Computed values

[r2SCAN meta-GGA] amorphous InGaZnO4, In atom (with a share of the trapped electrons; neighbours O at 2.16, 2.17, 2.24, 2.26 and 2.57 Å; nearest metal In at 2.80 Å; 1.91 Å from the defect) at an O vacancy with one H 2.3 Å away (charge -1; as H on metal; the missing O was bonded to 3 In and 1 Ga; the metals nearest to the vacant site are In at 1.9 Å, In at 1.9 Å, Ga at 2.1 Å, In at 2.6 Å and Ga at 3.6 Å) (remark: such values missed their lab check, which had only other elements; a learned potential made the glass; it may ionize in a larger cell; metals trap two of the electrons, and in HSE06 such forms are almost never as stable as charge +1): C_Q(¹¹⁵In) = -219 MHz, EFG tensor asymmetry = 0.32
[LAK on r2SCAN geometries] a-In–Ga–Zn–O with cation ratio In:Ga:Zn = 2:1:2, In atom (bonded to 6 O; 3.76 Å from the defect) at interstitial H (charge -1; as H on metal; nearest metals In at 1.8 Å, Zn at 1.9 Å, Ga at 2.7 Å, Zn at 2.8 Å and In at 3.6 Å) (remark: such values missed their lab check, which had only other elements; a learned potential made the glass; usually not the lowest form at this charge; includes a lasting rearrangement of the glass): C_Q(¹¹⁵In) = 98 MHz
[LAK on r2SCAN geometries] a-In–Ga–Zn–O with cation ratio In:Ga:Zn = 3:1:1, In atom (bonded to 5 O and 1 H; to 5 O without the defect; 2.11 Å from the defect) at interstitial H (charge -1; as H on metal; nearest metals Zn at 1.9 Å, In at 1.9 Å, In at 2.1 Å, In at 3.1 Å and In at 3.2 Å) (remark: such values missed their lab check, which had only other elements; a learned potential made the glass; usually not the lowest form at this charge; includes a lasting rearrangement of the glass): C_Q(¹¹⁵In) = -85 MHz
[HSE06 on r2SCAN geometries] non-crystalline In-Ga oxide of metal composition In:Ga = 3:1, In atom (bonded to 6 O; to 5 O without the defect; 2.49 Å from the defect) at two interstitial H from a split H2 (charge 0; as one H on metal and a hydroxyl; the metals nearest to either H are In at 1.9 Å, In at 2.4 Å, Ga at 2.4 Å, In at 2.5 Å and In at 2.9 Å) (remark: such values missed their lab check, which had only other elements; a learned potential made the glass): C_Q(¹¹⁵In) = -159 MHz
[HSE06 on r2SCAN geometries] a-In–Ga–Zn–O with cation ratio In:Ga:Zn = 10:1:1, In atom (bonded to 6 O at 2.08 to 2.58 Å), melt-quench model no. 5, without defects (remark: such values missed their lab check, which had only other elements; a learned potential made the glass): C_Q(¹¹⁵In) = -353 MHz
[HSE06 on r2SCAN geometries] a-In–Ga–Zn–O with cation ratio In:Ga:Zn = 1:1:2, In atom (bonded to 6 O; 3.69 Å from the defect) at an O vacancy holding one H (charge +1; as H on metal; the missing O was bonded to 1 In, 1 Ga and 2 Zn; nearest metals Ga at 1.8 Å, Zn at 2.2 Å, In at 2.5 Å, Zn at 2.9 Å and Ga at 3.2 Å) (remark: such values missed their lab check, which had only other elements; a learned potential made the glass): C_Q(¹¹⁵In) = -175 MHz
[LAK on r2SCAN geometries] amorphous In-Zn oxide (In:Zn = 1:1), In atom (bonded to 5 O; 2.11 Å from the defect) at an O vacancy holding one H (charge -1; as H on metal; the missing O was bonded to 1 In and 2 Zn; nearest metals Zn at 1.7 Å, Zn at 1.9 Å, In at 2.1 Å, Zn at 3.3 Å and Zn at 3.5 Å) (remark: such values missed their lab check, which had only other elements; a learned potential made the glass; it may ionize in a larger cell; metals trap two of the electrons, and in HSE06 such forms are almost never as stable as charge +1; the sign means little, as η is near 1): C_Q(¹¹⁵In) = 248 MHz
[LAK on r2SCAN geometries] a-In–Ga–Zn–O with cation ratio In:Ga:Zn = 4:1:1, In atom (bonded to 5 O; 3.48 Å from the defect) at an O vacancy with one H 4.0 Å away (charge -1; as H on metal; the missing O was bonded to 4 In; the metals nearest to the vacant site are In at 1.7 Å, In at 1.9 Å, In at 2.0 Å, Zn at 3.7 Å and Ga at 3.8 Å) (remark: such values missed their lab check, which had only other elements; a learned potential made the glass; metals trap two of the electrons, and in HSE06 such forms are almost never as stable as charge +1): C_Q(¹¹⁵In) = 281 MHz
[r2SCAN meta-GGA] a-In–Ga–Zn–O with cation ratio In:Ga:Zn = 1:2:1, In atom (bonded to 5 O; 3.60 Å from the defect) at an O vacancy holding one H (charge -1; as H on metal; the missing O was bonded to 2 Ga and 1 Zn; nearest metals Ga at 1.4 Å, Ga at 2.1 Å, Zn at 2.6 Å, Ga at 2.9 Å and Ga at 3.1 Å) (remark: such values missed their lab check, which had only other elements; a learned potential made the glass; it may ionize in a larger cell; metals trap two of the electrons, and in HSE06 such forms are almost never as stable as charge +1): C_Q(¹¹⁵In) = -95 MHz, EFG tensor asymmetry = 0.89
[HSE06 on r2SCAN geometries] non-crystalline In-Zn oxide of metal composition In:Zn = 2:1, In atom (neighbours O at 2.12, 2.13, 2.15 and 2.18 Å; H at 1.79 Å; nearest metal Zn at 3.09 Å; 1.79 Å from the defect) at an O vacancy holding one H (charge +1; as H on metal; the missing O was bonded to 2 In and 1 Zn; nearest metals Zn at 1.8 Å, In at 2.1 Å, In at 2.6 Å, In at 3.7 Å and Zn at 3.8 Å) (remark: such values missed their lab check, which had only other elements; a learned potential made the glass; includes a lasting rearrangement of the glass): C_Q(¹¹⁵In) = 226 MHz, EFG tensor asymmetry = 0.85
[HSE06 on r2SCAN geometries] non-crystalline In-Zn oxide of metal composition In:Zn = 5:1, In atom (neighbours O at 2.05, 2.06, 2.15, 2.15 and 2.24 Å; nearest metal In at 3.20 Å; 2.44 Å from the defect) at an O vacancy (charge +2; the missing O was bonded to 2 In and 2 Zn; nearest metals Zn at 2.3 Å, In at 2.4 Å, In at 2.4 Å, Zn at 2.7 Å and In at 3.8 Å) (remark: such values missed their lab check, which had only other elements; a learned potential made the glass): C_Q(¹¹⁵In) = 380 MHz, EFG tensor asymmetry = 0.73
[LAK on r2SCAN geometries] a-In–Ga–Zn–O with cation ratio In:Ga:Zn = 3:2:1, In atom (bonded to 6 O; 2.56 Å from the defect) at interstitial H (charge -1; as a hydroxyl; nearest metals In at 2.6 Å, Ga at 2.6 Å, In at 2.6 Å, In at 2.6 Å and Ga at 2.9 Å) (remark: such values missed their lab check, which had only other elements; a learned potential made the glass; it may ionize in a larger cell; metals trap two of the electrons, and in HSE06 such forms are almost never as stable as charge +1): C_Q(¹¹⁵In) = 232 MHz